DFT results

We ran PBEsol on Ge$_3$Si [No. 160] (-0.75% isotropic strain within the (0001) plane) and found that its lowest optical phonon at the zone centre (negative if imaginary) is 65.56 cm⁻¹. When Ba$_2$CoO$_7$Si$_2$ [No. 113] (under +3% shear between [110] and [001]) is calculated with PBEsol, the largest spin moment on one atom is 2.541 μB, the energy relative to the unstrained cell is 1.786 meV/atom and the shear stress is 1.256 GPa. When Mn$_3$NSn [No. 115] is calculated with PBE, the volume is 12.2 Å³/atom. We ran PBE on cubic perovskite BaNbO$_3$ [No. 221] (under +1.5% shear between [110] and [001]) and found that its density of states within about 0.2 eV of the Fermi level is 0.262 states/eV per atom, its energy relative to the unstrained cell is 0.796 meV/atom and its shear stress is 1.211 GPa.